Q: What does PBEsol ΔSCF on r²SCAN+rVV10 geometries give for a surface Ru atom (bonded to 9 Ru, and to O of the adsorbate; 1.2 Å below the adsorbate-free surface's top heavy atom) beside intact adsorbed CF3COOH on (2×2)-O/Ru(0001) (0.25 ML, hcp hollow) (θ = 0.99 nm⁻²) (remark: its lab check passed, but had no case like this)?
A: The core-level Ru 3d5/2 binding energy (from the Fermi level, calibrated to one measured line) is 279.78 eV and the core-level Ru 3d5/2 binding-energy shift (relative to the substrate's own line) is -0.21 eV.

Task: estimate the r²SCAN ΔSCF on r²SCAN+rVV10 geometries result for a surface Ru atom (bonded to 6 Al and 4 Ru, and to O of the adsorbate; level with the adsorbate-free surface's top heavy atom) beside intact adsorbed HCOOH on clean RuAl(110) slab (θ = 1.00 nm⁻²) (remark: its lab check passed, but had no case like this; its calibration, in a metal, may not carry over; at best metastable, as a reacted form is lower).
Answer: core-level Ru 3d5/2 binding energy (from the Fermi level, calibrated to one measured line) 278.66 eV